The Sn–Ba complex (Sn_Hf–Ba_Hf) in monoclinic hafnium dioxide (charge state -1, total spin 1/2, approximate point group C1) was studied in HSE, where its net unpaired spin on all barium atoms combined equals 0.02 electrons, its net unpaired spin on all hafnium atoms combined equals -0.02 electrons, its net unpaired spin on all oxygen atoms combined equals 1.01 electrons and its net unpaired spin on all tin atoms combined equals 0.00 electrons.